formula & space group & system & theory & remark & result \\
\hline
Co$_{2}$Fe$_{7}$Mn$_{3}$Pd$_{2}$ & P4mm & - & DFT (PBEsol) & doubtful: the cells may be in different spin or electronic states, so their differences needn't come from the stated change & largest atomic spin magnetic moment 2.636 μB \\
BaCrS2 & P4/nmm & spins up-up-down-down & WC & - & largest atomic spin magnetic moment 3.479 μB; ΔE relative to the FM-initialised state 49.23 meV per Cr atom \\
Bi$_{2}$CoFeO$_{8}$ & Cmmm & - & WC & doubtful: the result may owe much to the strain of another method's geometry & largest atomic spin magnetic moment 1.993 μB \\
NpO$_{5}$S & - & two-dimensional crystal & PBEsol+U+D3(BJ) & - & largest atomic spin magnetic moment 0.776 μB \\